DFT results

formula  space group  theory  remark  calculated minimum direct band gap [eV]
ErBi3O6  R-3  hybrid DFT (HSE06)  4f levels left out  3.61